DFT results

| Compound | Space group | Case | Functional | Remark | Result |
|---|---|---|---|---|---|
| K2PtSb2 | Cmcm | (100) surface, 13.8 Å film | r2SCAN+rVV10 | - | conduction band minimum below the vacuum level 2.48 eV |
| Ge1 Mg2 O8 Si2 | C2/m | - | r²SCAN | doubtful | harmonic mean of the directional hole effective masses 6.240 m_e |
| Sc2AlN | P63/mmc | - | WC | - | density of states within about 0.4 eV of the Fermi energy 0.581 states/eV per atom |
| Ga2 N1 P1 | Pmc2_1 | (1 1 0) surface plane, 6.1 Å thick layer | HISS | - | ionization energy 6.33 eV |